Computed values

Formula & Symmetry & System & Method & Remark & Result \\
\hline
trigonal N1 V6 & #162 & - & DFT-LDA & doubtful: it includes the strain energy of another functional's geometry & formation energy -0.42 eV per atom \\
In3GaP3As & Cm & -1.2% biaxial strain in the (001) plane & DFT (r2SCAN) & - & volume 24.6 Å³ per atom \\
rhombohedral ordered Rb2Se0.5Te0.5 & #166 & -3.6% (11-20) biaxial strain, out-of-plane dimension fixed & DFT (r2SCAN) & - & mean distance to the nearest neighbour 3.419 Å; shortest distance from Se to its first shell of neighbours 3.364 Å; longest distance from Se to its first shell of neighbours 3.499 Å \\
TiAs2O6Cl2 & P-3 & - & r2SCAN+D3(BJ) & - & lowest optical phonon at the zone centre (negative if imaginary) 70.10 cm⁻¹; mean electronic relative permittivity 3.016; long-wavelength refractive index (mean over directions) 1.737; birefringence (extraordinary less ordinary index) -0.050 \\
antiperovskite Sc3InN & Pm-3m & - & rMS-RPBEl & - & formation energy -1.09 eV per atom \\
rhombohedral Cu3 Hg2 S3 Te2 & #160 & - & MACE-MPA-0 (machine-learned potential) & - & elastic constant C44 11.74 GPa; Poisson's ratio (Hill average) 0.386; longitudinal speed of sound in a polycrystal 3.145 km/s; transverse speed of sound in a polycrystal 1.353 km/s; elastic Debye temperature 157.9 K \\
trigonal As1 Mg2 P1 Sr1 & #164 & 2:2 superlattice & DFT-LDA & - & hole mass (harmonic mean over directions) 0.296 m_e \\
hexagonal Cd1 O1 Sr1 Te1 & #186 & - & r2SCAN+D3(BJ)-ATM & - & lowest optical phonon at the zone centre (negative if imaginary) 40.11 cm⁻¹; mean electronic relative permittivity 5.501; long-wavelength refractive index (mean over directions) 2.345 \\